{"compound": "Be4TeO7", "space_group": "F-43m", "method": "MACE-MPA-0 (machine-learned potential)", "formation energy [eV per atom]": -2.3}
{"compound": "MgRuAs2", "space_group": "R3m", "method": "PET-OMAD-S (machine-learned potential)", "formation energy [eV per atom]": 0.1}
{"compound": "S2 Te2 W1 Zr1", "space_group": "#187", "method": "PBE+D3(BJ)", "formation energy [eV per atom]": -0.8}
{"compound": "Bi1 Sb1 Se1 Te2", "space_group": "#44", "method": "PBE+D3", "remark": "doubtful: it includes the strain energy of another functional's geometry", "formation energy [eV per atom]": -0.1}
{"compound": "18R-ZnS", "system": "started as R3m (form 1)", "method": "PET-OMAD-S (machine-learned potential)", "formation energy [eV per atom]": -0.8, "observed": "ZnS (sphalerite, F-43m): formation enthalpy -205 kJ/mol"}
{"compound": "Ge2 Se8 Si1 Zr1", "space_group": "#12", "method": "LDA", "formation energy [eV per atom]": -0.3}
{"compound": "As3 Tl1 Y2", "space_group": "#187", "method": "PET-MAD-S 1.6 (machine-learned potential)", "formation energy [eV per atom]": -0.9}
{"compound": "Mg5Co9P7", "space_group": "P-6", "method": "PET-OMat-S (machine-learned potential)", "formation energy [eV per atom]": -0.6}
{"compound": "Cu1 La1 O4 Sr1", "space_group": "#65", "method": "rSCAN", "remark": "doubtful: it includes the strain energy of another functional's geometry", "formation energy [eV per atom]": -2.5}
{"compound": "Pb2BiTaO6", "space_group": "I4/m", "method": "LAK", "remark": "doubtful: it includes the strain energy of another functional's geometry", "formation energy [eV per atom]": -2.0}
{"compound": "HfZr3O8", "space_group": "R-3m", "method": "GGA-PBE", "formation energy [eV per atom]": -3.4}
{"compound": "RuNi", "space_group": "P4/mmm", "method": "GGA-PBEsol", "formation energy [eV per atom]": 0.2}
{"compound": "Hg4 S3 Se1", "space_group": "#12", "method": "r²SCAN+rVV10", "remark": "doubtful: it includes the strain energy of another functional's geometry", "formation energy [eV per atom]": -0.1}
{"compound": "N5 Nb2 Ta2 Ti1", "space_group": "#139", "method": "GGA-PBE", "remark": "doubtful: it includes the strain energy of another functional's geometry", "formation energy [eV per atom]": -1.3}
{"compound": "Mo1 Nb1 Se8 W2", "space_group": "#44", "method": "PBE+D3(BJ)", "formation energy [eV per atom]": -0.7}
{"compound": "WSiC2", "space_group": "P-4m2", "method": "LDA", "formation energy [eV per atom]": 0.5}
{"compound": "Mg1 O2 Zn1", "space_group": "#156", "method": "GGA-PBE", "remark": "doubtful: it includes the strain energy of another functional's geometry", "formation energy [eV per atom]": -2.0}
{"compound": "SnGeTe2", "space_group": "Imma", "method": "GGA-PBE", "remark": "doubtful: it includes the strain energy of another functional's geometry", "formation energy [eV per atom]": -0.2}
{"compound": "Ge1 Mn1 Si3 Zr2", "space_group": "#63", "method": "GGA-PBE", "formation energy [eV per atom]": -0.6}
{"compound": "Br1 Cu2 N2 V1", "space_group": "#187", "method": "LDA", "formation energy [eV per atom]": -0.3}
{"compound": "NaCaCo2F7", "space_group": "Imma", "method": "PBE+U", "formation energy [eV per atom]": -3.0}
{"compound": "loellingite FeAs2", "method": "PET-OMat-S (machine-learned potential)", "formation energy [eV per atom]": -0.2, "observed": "formation enthalpy -44 kJ/mol (orthorhombic)"}
{"compound": "GeHfCSn", "space_group": "P3m1", "method": "MACE-MPA-0 (machine-learned potential)", "formation energy [eV per atom]": 0.5}
{"compound": "NbSnSe2Te2", "space_group": "P2/m", "method": "GGA-PBE", "formation energy [eV per atom]": -0.4}